Simulation summary

When a freestanding (101)-oriented tetragonal ZrO$_2$ (P42/nmc) thin film with a thickness of 6 cation layers (indexed on a 3.6 × 3.6 × 5.2 Å cell, with 2 H2O taken up on each face, doped with 1 Ti for Zr per 45 Å² cell, dopants in the second cation layer) is calculated with PBEsol on r2SCAN+rVV10 geometries (remark: the same calculation in r2SCAN+rVV10 missed its lab check), the Ti segregation energy relative to the film centre (negative if favourable) is -0.351 eV per Ti.